Computed values

BN, 2D form; RPBE; valence band maximum below the vacuum level: 5.77 eV